We ran WC on tetragonal La4Ni8AgAuSb6 (space group I-42m, no. 121) (remark: doubtful: it includes the strain energy of another functional's geometry) and found that its heat of formation is -0.6 eV/atom. When tetragonal Sr2CoSbO6 (space group I4/m, no. 87) is calculated with DFT-HSE06 (remark: not the ground state; doubtful: it includes the strain energy of another functional's geometry), the heat of formation is -2.1 eV/atom. We ran mBEEF on trigonal In6P4AsSb (space group P3m1, no. 156) and found that its heat of formation is -0.3 eV/atom. When tetragonal NaAu3ZrTe4 (space group P-42m, no. 111) is calculated with DFT-PBEsol, the heat of formation is -0.3 eV/atom. We ran DFT-r2SCAN on rhombohedral Hf5Cr2N3 (space group R-3m, no. 166) and found that its heat of formation is -1.0 eV/atom. When monoclinic Zr4Li (space group C2/m, no. 12) is calculated with DFT-PBEsol, the heat of formation is 0.1 eV/atom. We ran DFT-r2SCAN on trigonal TiCo2RuSi5 (space group P3m1, no. 156) and found that its heat of formation is -0.4 eV/atom. We ran AM05 on tetragonal Sc5PdAl4 (space group P4/mmm, no. 123) (remark: doubtful: it includes the strain energy of another functional's geometry) and found that its heat of formation is -0.5 eV/atom.